* Tl2ScPaSe4 (P2/m): r2SCAN+rVV10 computed band gap with spin-orbit coupling 0.00 eV
* Rh5Mg2SiB2 (P4/mbm, No. 127): r²SCAN permittivity at 633 nm (ε1) 4.2, permittivity at 633 nm (ε2) 17
* Co4ScLaB4 (P4/mmm, No. 123): r²SCAN mean Bader charge (La) 1.51 e, mean Bader charge (Sc) 1.69 e, mean Bader charge (Co) -0.19 e, mean Bader charge (B) -0.61 e
* In2AgSr (R-3m, No. 166): r²SCAN mean Bader basin volume (Sr) 22.5 Å³, mean Bader basin volume (Ag) 26.1 Å³, mean Bader basin volume (In) 33.0 Å³
* ZnRu5Sc6 (Immm, No. 71): r²SCAN interband ε2 (0.5 eV) 66, interband ε2 (0.75 eV) 48, interband ε2 (1 eV) 35, interband ε2 (1.25 eV) 22, interband ε2 (1.5 eV) 15, interband ε2 (2 eV) 14
* Te (R-3): r2SCAN+rVV10 electron density of states mass 0.58 m_e, effective density of conduction states at 300 K 1.1e+19 per cm³, distance to the next conduction band 0.21 eV, hole mass 0.25 m_e, hole density of states mass 1.9 m_e, effective density of valence states at 300 K 6.6e+19 per cm³; vs experiment: Te (P3121): hole mass 0.19 m_e
* AgSe2Cl (P21/c, No. 14): r2SCAN+rVV10 volume 24.8 Å³ per atom
* RuMo3 (Pm-3n, No. 223): r²SCAN electrons per atom (filled shells, Mo 4d) 5.1, band centre from the Fermi level (filled shells, Mo 4d) -2.93 eV, electrons per atom (filled shells, Ru 4d) 7.1, band centre from the Fermi level (filled shells, Ru 4d) -3.21 eV